First-principles data

- rhombohedral BaLuTe2 (space group R-3m, rhombohedral): r²SCAN formation energy -1.68 eV/atom
- trigonal Zr2Se3Te (space group P3m1, trigonal): HSE06+D3(BJ) formation energy -1.42 eV/atom
- rhombohedral LaPd2In (space group R-3m, rhombohedral): HSE formation energy -0.96 eV/atom
- orthorhombic Sc3AlN (space group Cmmm, orthorhombic): MACE-MPA-0 (machine-learned potential) formation energy -1.02 eV/atom
- monoclinic La3YLu2Sb3Bi3 (space group Cm, monoclinic): HSE formation energy -1.28 eV/atom
- tetragonal W4Rh (space group I4/m, tetragonal): r²SCAN+SOC formation energy 0.17 eV/atom
- hexagonal Ti2MoB6 (space group P6/mmm, hexagonal): HSE (remark: doubtful: it includes the strain energy of another functional's geometry) formation energy -0.89 eV/atom
- orthorhombic Cs2SICl3Br2 (space group Fmm2, orthorhombic): GGA-PBEsol formation energy -1.05 eV/atom
- tetragonal In5PSb4 (space group I-4, tetragonal): vdW-DF-cx formation energy -0.07 eV/atom
- monoclinic Ba2Ga4Te5Se3 (space group Pm, monoclinic): GGA-PBEsol formation energy -0.87 eV/atom
- rhombohedral Al4BNAs4 (space group R3m, rhombohedral): LDA formation energy -0.33 eV/atom
- monoclinic W4S7Se (space group Cm, monoclinic): LDA (remark: doubtful: it includes the strain energy of another functional's geometry) formation energy -0.97 eV/atom
- trigonal Pt3NbSe2Te6 (space group P3m1, trigonal): LDA formation energy -0.19 eV/atom
- trigonal KGeO6I (space group P312, trigonal): HSE formation energy -1.05 eV/atom
- GaAl2B2As5 (space group Imm2): BEEF-vdW (remark: doubtful: it includes the strain energy of another functional's geometry) formation energy -0.08 eV/atom
- tetragonal LiTi2As3 (space group P-4m2, tetragonal): PET-OMat-S (machine-learned potential) formation energy -0.61 eV/atom
- hexagonal Hf3Co2In3 (space group P-62m, hexagonal): LDA (remark: doubtful: it includes the strain energy of another functional's geometry) formation energy -0.39 eV/atom
- orthorhombic Y2ScAlN4 (space group Pmmm, orthorhombic): r²SCAN formation energy -1.60 eV/atom
- monoclinic Zr2TaCN (space group C2, monoclinic): GGA-PBEsol formation energy -1.09 eV/atom
- rhombohedral La2Ge2S (space group R-3m, rhombohedral): GAM formation energy -0.95 eV/atom
- NbRuRhCu (space group Pmmm): optB88-vdW formation energy -0.21 eV/atom
- rhombohedral In4AlAsP4 (space group R3m, rhombohedral): PET-MAD-S 1.6+D3(BJ) (machine-learned potential) formation energy -0.41 eV/atom
- tetragonal NaCaBN2 (space group I-4m2, tetragonal): LDA formation energy -1.08 eV/atom
- tetragonal Ca8AgPd3 (space group P422, tetragonal): PET-MAD-S 1.6 (machine-learned potential) formation energy -0.43 eV/atom